DFT results

Q: What does DFT-r2SCAN give for the Mo Σ9(221) grain boundary?
A: The grain-boundary energy γ$_{GB}$ is 2.27 J/m², the GB expansion e$_{GB}$ is 0.272 Å and the grain boundary specific resistivity is 0.863 fΩ m².